DFT results

[r²SCAN] PaPtBe [P63/mmc, #194]: E_form = -0.7 eV/atom
[r²SCAN+rVV10] SrHfS3 [C2/m]: E_form = -2.0 eV/atom
[r²SCAN] Gd3NbO7 [Pnma, #62]: E_form = -3.6 eV/atom
[r²SCAN] NaY2AgS4 [Imma]: E_form = -1.8 eV/atom
[r²SCAN] Y2Ir4CuGa3 [P-4m2, #115]: E_form = -0.7 eV/atom
[r²SCAN] Y2RhGa [P21/m, #11]: E_form = -0.8 eV/atom
[r²SCAN] BaCuMnSe3 [Cmcm]: E_form = -1.1 eV/atom
[r²SCAN] TiGeSb [P4/nmm]: E_form = -0.4 eV/atom